Simulation summary

Calculations on a Pt_Ir center (11-fold site) in Mg₂Ta₂Ir₃ (R3̄m, No. 166) (1/12 substitution) with r2SCAN meta-GGA yield an average DOS within approximately ±0.4 eV of the Fermi level of 0.336 states/eV per atom.

With GGA-PBEsol, we obtain for V₅W₃Sn (Imm2, No. 44) an average DOS within approximately ±0.4 eV of the Fermi level of 0.986 states/eV per atom and an alloy formation enthalpy from the I4/mmm parent compounds V₈Sn and W₈Sn of 1.822 meV atom⁻¹.

With GGA-PBEsol, we obtain for a Pd_Al⁰ center in TiPd₉Al₂ (P4/mmm, No. 123) (48-atom host supercell) an average DOS within approximately ±0.4 eV of the Fermi level of 0.727 states/eV per atom.

With r2SCAN+rVV10, we obtain for a C_B center in Sr₂Pt₆BSb (R3̄m, No. 166) (1/4 substitution) (remark: doubtful) an average DOS within approximately ±0.4 eV of the Fermi level of 0.309 states/eV per atom.

Calculations on Si substituting for Sn (site 2 of 3) in Sn3Ge11 (R3m) (1 in 9) with GGA-PBEsol yield an average DOS within approximately ±0.4 eV of the Fermi level of 0.070 states/eV per atom.

Calculations on a V_Mg⁰ center (next to 1 Au, 5 La, 4 Mg and 2 Ni) in Mg₄La₂NiAu (Amm2, No. 38) (32-atom host supercell) with HSE06 hybrid DFT yield an average DOS within approximately ±0.4 eV of the Fermi level of 0.526 states/eV per atom.

With r2SCAN meta-GGA, we obtain for Nb₄AlSiC₂ (P6̄m2, No. 187) an average DOS within approximately ±0.4 eV of the Fermi level of 0.362 states/eV per atom.

Calculations on a neutral Ta vacancy (site 2 of 3) in Ta4NbV3C8 (Pmm2) (32-atom cell) with r2SCAN+SOC yield an average DOS within approximately ±0.4 eV of the Fermi level of 0.337 states/eV per atom.

With GGA-PBEsol, we obtain for a Pb_Ag center in Pt₃Ag (I4/mmm, No. 139) (x_Pb = 11.1%) an average DOS within approximately ±0.4 eV of the Fermi level of 1.083 states/eV per atom.

With GGA-PBEsol, we obtain for Ba₂AgIn₇ (P4̄m2, No. 115) an average DOS within approximately ±0.4 eV of the Fermi level of 0.376 states/eV per atom.

Calculations on an Y_Pd⁰ center (site 2 of 5) in Y₃VPd₁₂ (P4/mmm, No. 123) (32-atom host supercell) with GGA-PBEsol yield an average DOS within approximately ±0.4 eV of the Fermi level of 0.511 states/eV per atom, a spin polarisation in the vicinity of the Fermi level of 22.22 %, a total spin moment per cell of 3.063 μB and a largest atomic spin magnetic moment of 1.479 μB.

Calculations on a Hᵢ⁰ center in SrSi₂ (R3̄m, No. 166) (24-atom host supercell) with r2SCAN+SOC yield an average DOS within approximately ±0.4 eV of the Fermi level of 0.204 states/eV per atom.

With HSE06 hybrid DFT, we obtain for a neutral Pd vacancy in YRhPdIn (F-43m) (32-atom cell) an average DOS within approximately ±0.4 eV of the Fermi level of 0.497 states/eV per atom.

Calculations on a Cd_Sn center in Y₄Zn₃Sn (R3̄m, No. 166) (x_Cd = 14.3%) with BEEF-vdW yield an average DOS within approximately ±0.4 eV of the Fermi level of 0.751 states/eV per atom.

Calculations on a Ni_Pd⁰ center in HfPdNiAl (P6̄m2, No. 187) (32-atom host supercell) with GGA-PBEsol yield an average DOS within approximately ±0.4 eV of the Fermi level of 0.558 states/eV per atom.

Calculations on a Mn_Nb center in Hf₂Ta₃Nb₂C₇ (R3̄m, No. 166) (x_Mn = 25%) with GGA-PBEsol yield an average DOS within approximately ±0.4 eV of the Fermi level of 0.291 states/eV per atom, a spin polarisation in the vicinity of the Fermi level of -5.87 %, a total spin moment per cell of 1.818 μB and a largest atomic spin magnetic moment of 1.849 μB.

With rev-vdW-DF2, we obtain for In substituting for Ag in SrAu2Ag2 (I4/mmm) (1 in 10) an average DOS within approximately ±0.4 eV of the Fermi level of 0.373 states/eV per atom.

Calculations on a Si_Ni⁰ center (next to 8 Ni and 2 Si) in YNi₁₁Si (C2/m, No. 12) (26-atom host supercell) with HSEsol yield an average DOS within approximately ±0.4 eV of the Fermi level of 0.268 states/eV per atom, a spin polarisation in the vicinity of the Fermi level of -4.70 %, a total spin moment per cell of 13.2 μB and a largest atomic spin magnetic moment of 1.021 μB.

With r2SCAN+SOC, we obtain for a neutral Pd interstitial in BaMgPdZn (R3m) (32-atom cell) an average DOS within approximately ±0.4 eV of the Fermi level of 0.508 states/eV per atom.

Calculations on Pd₇SeTe₈ (Cm, No. 8) (long dopant–dopant distance) with AM05 yield an average DOS within approximately ±0.4 eV of the Fermi level of 0.555 states/eV per atom.

With r2SCAN meta-GGA, we obtain for a V_Al⁰ center (site 3 of 3) in Sr₂CaAl₉ (R3̄m, No. 166) (48-atom host supercell) an average DOS within approximately ±0.4 eV of the Fermi level of 0.382 states/eV per atom.

With HISS, we obtain for a Bᵢ⁰ center in Pd₅In (R32, No. 155) (24-atom host supercell) an average DOS within approximately ±0.4 eV of the Fermi level of 0.315 states/eV per atom.

With OFR2, we obtain for a neutral La interstitial in LaPt3Al2 (Cmcm) (24-atom cell) an average DOS within approximately ±0.4 eV of the Fermi level of 0.451 states/eV per atom.

Measurements on MnPd3 (tetragonal, I4/mmm) find an ordered moment of 4.1 μB (for Mn, 77 K). With MVS, we obtain for L12 MnPd₃ (Pm3̄m, No. 221) an average DOS within approximately ±0.4 eV of the Fermi level of 0.735 states/eV per atom, a spin polarisation in the vicinity of the Fermi level of -24.94 % and a largest atomic spin magnetic moment of 4.168 μB.